Simulation summary

(11-20)-oriented rhombohedral intermetallic IrCo2NiGa4 surface [R-3m], 4.1 Å thick / PET-OMat-S (machine-learned potential) / E_surf: 1.26 J/m²
CrMoAs2 [Pmc21], (010) surface, 18.7 Å film / r²SCAN / E_surf: 2.31 J/m²
(1 0 1)-oriented tetragonal intermetallic MnCo3Al2 surface [P4/mmm], 5.4 Å thick / GGA-PBEsol / E_surf: 2.96 J/m²
In2Sn5 [Immm], (100) surface, 8.5 Å film / HSE12 (remark: doubtful: it includes the strain energy of another functional's geometry) / E_surf: 0.32 J/m²
(0 0 1)-oriented tetragonal intermetallic Ta4Mo surface [I4/mmm], 8.2 Å thick / EAM (force field) / E_surf: 2.35 J/m²
(11-20)-oriented hexagonal intermetallic CaIn2 surface [P6_3/mmc], 4.9 Å thick / r²SCAN / E_surf: 0.84 J/m²
(11-20)-oriented rhombohedral calcium rhodium antimonide CaRhSb2 surface [R3m], 4.3 Å thick / r²SCAN / E_surf: 0.80 J/m²
(11-20)-oriented trigonal PtSbSe surface [P3m1], 7.8 Å thick / GGA-PBEsol / E_surf: 0.94 J/m²